DFT results

Formula & Symmetry & Functional & Result \\
\hline
triclinic KSr₂Ni₂O₆ & P1̄ & r²SCAN+U & mean atomic volume 12.9 Å^3/atom \\
monoclinic Al₂ZrO₅ & C2/c & r2SCAN & crystallographic density D_x 4.56 g/cm³; E_hull (compound itself excluded from the hull) 137 meV atom⁻¹; cohesive energy per atom 6.72 eV/atom \\
Mn2Tl3As2 & I4/mmm & r2SCAN & total magnetic moment per atom 0.00 Bohr magnetons per atom \\
rhombohedral Ni₃Fe₂GeO₈ & R3̄m & r²SCAN+U & maximum local moment m_max 3.70 μB; saturation magnetic polarisation J_s 0.33 T; magnetic energy difference ΔE = E_other − E_FM (lowest-energy other order) -133 meV per magnetic atom \\